Calculated properties

Crystal; Symmetry; System; Functional; Remark; Result; expt.
Sc2Se2Te; -; sheet; GGA-PBE; -; lowest q = 0 optical phonon frequency ν_opt (minus sign if imaginary) 51.80 1/cm; -
WMoS2Se2; -; sheet, +1.5% biaxial strain in its plane; PET-OMat-S (machine-learned potential); -; lowest q = 0 optical phonon frequency ν_opt (minus sign if imaginary) 110.0 1/cm; -
graphite (carbon); P63/mmc; [1-100]–[11-20] shear strain: +3.38%; GFN1-xTB (tight binding); -; lowest q = 0 optical phonon frequency ν_opt (minus sign if imaginary) 20.07 1/cm; -
B2NP; P-6m2; -; SevenNet-l3i5+D3(BJ) (machine-learned potential); doubtful: it relaxed to a cell whose proportions differ from the given one's by over 8%; lowest q = 0 optical phonon frequency ν_opt (minus sign if imaginary) -358.8 1/cm; -
CdZnF4; Cmmm; -; GGA-PBEsol; -; "lowest q = 0 optical phonon frequency ν_opt (minus sign if imaginary) 36.77 1/cm; average high-frequency dielectric constant 2.618; long-wavelength refractive index n_∞ averaged over polarisation directions 1.618"; -
RuFe3Si4; R3; +0.5% equibiaxial strain in (0001); GGA-PBEsol; -; lowest q = 0 optical phonon frequency ν_opt (minus sign if imaginary) 187.2 1/cm; -
β-Sn; I41/amd; -; GFN1-xTB (tight binding); -; lowest q = 0 optical phonon frequency ν_opt (minus sign if imaginary) -55.59 1/cm; -
Ga3As2Sb; Imm2; -; r²SCAN; -; lowest q = 0 optical phonon frequency ν_opt (minus sign if imaginary) 65.46 1/cm; -
MgCd2ZnO4; P3m1; -; SevenNet-l3i5 (machine-learned potential); -; lowest q = 0 optical phonon frequency ν_opt (minus sign if imaginary) 44.49 1/cm; -
Sr2ZrSnO6; C2/m; -; LDA; -; lowest q = 0 optical phonon frequency ν_opt (minus sign if imaginary) 70.72 1/cm; -
YAlN2; P4/mmm; lattice parameters set to ScAlN2 values; PET-MAD-S 1.6+D3(BJ) (machine-learned potential); -; lowest q = 0 optical phonon frequency ν_opt (minus sign if imaginary) -311.4 1/cm; -
Zr2NiCo3; R-3m; -; EAM (force field); -; lowest q = 0 optical phonon frequency ν_opt (minus sign if imaginary) 108.3 1/cm; -
gallium mononitride; -; lattice parameters set to AlN values; GGA-PBE; -; "lowest q = 0 optical phonon frequency ν_opt (minus sign if imaginary) 130.4 1/cm; average high-frequency dielectric constant 5.458; long-wavelength refractive index n_∞ averaged over polarisation directions 2.336; n_e − n_o 0.021"; unstrained GaN (P63mc): electronic permittivity 5.35, refractive index 2.5 (298 K)
ScBN2; P3m1; -; GGA-PBEsol; -; "lowest q = 0 optical phonon frequency ν_opt (minus sign if imaginary) 162.6 1/cm; average high-frequency dielectric constant 7.803"; -
NiAs-type nickel sulphide; -; -; GGA-PBEsol; -; lowest q = 0 optical phonon frequency ν_opt (minus sign if imaginary) 94.53 1/cm; -
TiGe; P63/mmc; -; MACE-MPA-0 (machine-learned potential); -; lowest q = 0 optical phonon frequency ν_opt (minus sign if imaginary) 85.06 1/cm; -